Simulation summary

crystal, symmetry, theory, result
Nb6TaZr, "Amm2, #38", r2SCAN+SOC, electronic DOS in a window of about ±0.2 eV centered on the Fermi energy 1.434 states/eV per atom
Ni4CoPd2, "Imm2, #44", DFT-PBEsol, electronic DOS in a window of about ±0.2 eV centered on the Fermi energy 1.347 states/eV per atom; spin polarization near the Fermi level -77.15 %; max. atomic spin moment m_s 1.892 Bohr magnetons